[r2SCAN+rVV10] monoclinic Bi2Rb5Sb2 (C2/m): density = 4.51 g/cm³, energy above the convex hull of competing phases = 4 meV/atom, E_coh per atom = 2.17 eV/atom, total density of states (TDOS) at EF = 0.26 per eV per atom
[r2SCAN+U+rVV10] tetragonal CuKO (I4/mmm): density = 3.43 g/cm³, energy above the convex hull of competing phases = -58 meV/atom; vs observed: CuKO (KAgO type, I-4m2): density 3.32 g/cm³ (X-ray density)
[r2SCAN+rVV10] triclinic BiAs2S4 (P1): density = 4.69 g/cm³, energy above the convex hull of competing phases = 90 meV/atom, E_coh per atom = 3.18 eV/atom
[DFT-PBEsol] hexagonal Ga3CuTi5 (P63/mcm): density = 6.23 g/cm³, energy above the convex hull of competing phases = 20 meV/atom, total density of states (TDOS) at EF = 1.00 per eV per atom
[DFT (LDA)] tetragonal SnBaLi2Te4 (I-42m): density = 5.21 g/cm³, energy above the convex hull of competing phases = 33 meV/atom
[DFT-r2SCAN] ScCrO3 (R3c): density = 4.58 g/cm³, energy above the convex hull of competing phases = 39 meV/atom, E_coh per atom = 6.32 eV/atom
[DFT-r2SCAN] tetragonal In2Pd8Sb (P4/mmm): density = 10.78 g/cm³, energy above the convex hull of competing phases = 4 meV/atom, E_coh per atom = 4.14 eV/atom, total density of states (TDOS) at EF = 0.24 per eV per atom
[DFT-r2SCAN] rhombohedral AlFe8 (R-3): density = 7.40 g/cm³, energy above the convex hull of competing phases = 1 meV/atom, E_coh per atom = 4.64 eV/atom, total density of states (TDOS) at EF = 0.50 per eV per atom
[DFT-r2SCAN] orthorhombic Zn11Sc3 (Immm): density = 6.33 g/cm³, energy above the convex hull of competing phases = 11 meV/atom, E_coh per atom = 2.33 eV/atom, total density of states (TDOS) at EF = 0.48 per eV per atom
[r2SCAN+rVV10] rhombohedral Sn5Te4S (R3m): density = 6.27 g/cm³, energy above the convex hull of competing phases = 29 meV/atom, E_coh per atom = 3.34 eV/atom
[DFT-r2SCAN] orthorhombic lithium antimonate (Pnna): density = 5.42 g/cm³, energy above the convex hull of competing phases = -51 meV/atom, E_coh per atom = 4.38 eV/atom
[r2SCAN+rVV10] BaCdGeSe4 (Ama2): density = 5.08 g/cm³, energy above the convex hull of competing phases = -13 meV/atom, E_coh per atom = 3.73 eV/atom; vs observed: BaCdGeSe4 (orthorhombic): density 5.051 g/cm³ (from X-ray cell)
[DFT-r2SCAN] rhombohedral Co12DyB6 (R-3m): density = 8.39 g/cm³, energy above the convex hull of competing phases = 25 meV/atom, total density of states (TDOS) at EF = 0.58 per eV per atom
[r2SCAN+rVV10] LaIn3 (Pm-3m): density = 7.55 g/cm³, energy above the convex hull of competing phases = 9 meV/atom, E_coh per atom = 3.64 eV/atom, total density of states (TDOS) at EF = 0.57 per eV per atom
[r2SCAN+U+rVV10] BaCu(CO3)F2 (Pbcm): density = 5.08 g/cm³, energy above the convex hull of competing phases = -36 meV/atom
[r2SCAN+rVV10] ZnGa2GeN4 (Pmn21): density = 6.14 g/cm³, energy above the convex hull of competing phases = -2 meV/atom, E_coh per atom = 4.43 eV/atom
[DFT-r2SCAN] trigonal ZnRu3Nb2 (P-3m1): density = 10.28 g/cm³, energy above the convex hull of competing phases = -62 meV/atom, E_coh per atom = 5.95 eV/atom, total density of states (TDOS) at EF = 0.18 per eV per atom
[DFT-r2SCAN] tetragonal Ba6Ga2O10 (I4/m): density = 5.79 g/cm³, energy above the convex hull of competing phases = 28 meV/atom, E_coh per atom = 5.10 eV/atom
[r2SCAN+rVV10] NaAlO2 (Pna21): density = 2.80 g/cm³, energy above the convex hull of competing phases = -95 meV/atom, E_coh per atom = 5.49 eV/atom; vs observed: density 2.74 g/cm³ (β)
[DFT-r2SCAN] orthorhombic HfRbF5 (Cmce): density = 5.71 g/cm³, energy above the convex hull of competing phases = -24 meV/atom, E_coh per atom = 5.50 eV/atom
[DFT-r2SCAN] PbAl4O7 (C2/c): density = 4.46 g/cm³, E_coh per atom = 6.02 eV/atom
[optB86b-vdW] monoclinic YCBr (C2/m): density = 4.66 g/cm³, energy above the convex hull of competing phases = -8 meV/atom, total density of states (TDOS) at EF = 0.27 per eV per atom
[r2SCAN+rVV10] tetragonal Cs2SbBr5 (I4mm): density = 4.18 g/cm³, energy above the convex hull of competing phases = 27 meV/atom, E_coh per atom = 2.88 eV/atom
[DFT-r2SCAN] L10 NiFe (P4/mmm): density = 8.55 g/cm³, energy above the convex hull of competing phases = -7 meV/atom, E_coh per atom = 4.75 eV/atom, total density of states (TDOS) at EF = 0.61 per eV per atom; vs observed: NiFe (tetrataenite, P4/mmm): density 8.275 g/cm³ (calculated from cell)